1. wurtzite GaN (space group P63mc), Pt on Ga's site, charge -1, 2 unpaired electrons, no free-carrier scattering, 1e20 defects/cm³, averaged over directions: r2SCAN + T-matrix and Boltzmann transport (remark: this method missed its lab check on dopants that give free carriers; the defect's scattering is probably a little low; leaves out scattering by the defect's spin or reorientation) lattice thermal conductivity at 300 K (with only the defect's force-constant change) 78.9 W/(m K)
2. a-Al2O3 on a-InGaZnO4, O atom (bonded to 1 Zn at 1.99 Å and 3 In at 2.15 to 2.22 Å; 3.2 Å from the defect's centre; 3.0 Å into the amorphous InGaZnO4 from the interface) at an O vacancy with added N (charge +1; 0.1 Å into the amorphous InGaZnO4 from the interface) in a stack: HSE06 ΔSCF (remark: atoms' shifts narrowly missed their lab check; one small model of the interface; includes a wider rearrangement of the stack) core-level O 1s binding-energy shift (relative to the same atom without the defect) 0.14 eV
3. MoCl5 on non-crystalline HfO2 with 6.7 F per nm², molecularly adsorbed at 0.84 per nm²: r2SCAN+rVV10 (remark: partly dissociated, with a bond stretched by over 18%; one small patch, and a learned potential made the glass; the surface is metastable, as it has a lower form; a bond of the surface opens) shortest bond from adsorbate Cl to surface Hf 2.60 Å, shortest bond from adsorbate Mo to surface O 1.73 Å, largest change in Mo-Cl bond length on adsorption 0.534 Å
4. uncovered, distorted (100) face of TaN in its cubic phase, N atom (bonded to N, and to Ta of the surface) of intact adsorbed N2, adsorbed at a surface density of 0.65 × 10¹⁴ per cm²: PBEsol ΔSCF on r2SCAN+rVV10 geometries (remark: not checked against measurements; the thin slab distorts; the surface is metastable, as it has a lower form; the slab is probably too thin, so it may be 0.4 eV off) core-level N 1s binding-energy shift (relative to N bonded to N in gaseous N2, after adding the adsorbate-free surface's work function) -8.27 eV
5. amorphous In-Zn oxide (In:Zn = 5:1), hydroxyl's O at interstitial H (charge +1): r2SCAN with half a core hole (remark: such values missed their lab check; a learned potential made the glass; some sites include a lasting rearrangement of the glass) shift of the onset of the O K-edge absorption (relative to the same atom without the defect, mean over 28 sites) 2.14 eV, shift of the onset of the O K-edge absorption (relative to the same atom without the defect, lowest of 28 sites) 1.60 eV, shift of the onset of the O K-edge absorption (relative to the same atom without the defect, highest of 28 sites) 2.67 eV, scatter (1σ) of the shift of the onset of the O K-edge absorption (over 28 sites) 0.27 eV, shift of the onset of the O K-edge absorption (relative to the same atom without the defect, mean over the 6 sites where it's bonded to 2 In and 1 Zn) 2.14 eV, shift of the onset of the O K-edge absorption (relative to the same atom without the defect, mean over the 17 sites where it's bonded to 3 In) 2.09 eV
6. gaseous SnCl2(SMe2), name: dichloro(dimethyl sulfide)tin: binary-encounter-Bethe (BEB) theory on G0W0 levels//ωB97X-D3(BJ) (remark: this method missed its lab check) peak total electron-impact ionization cross section 21.8 Å²
7. alpha-AlF3 (01-12), 6-fold coordinated site, reaction Al(N2H4)* + 3 F* → Al vacancy + AlF3(N2H4)(g) at a top Al atom (originally bonded to 6 F), 1.92 nm² surface cell: RPBE//r2SCAN+rVV10 (remark: not checked against measurements; a state may be metastable) desorption energy of the etch product 3.33 eV
8. CF3C(O)CCO adsorbed on Rh(100): rev-vdW-DF2 (remark: this method missed its lab check) formation energy (against H2O(g), CH4(g), HF(g) and H2(g)) 6.31 eV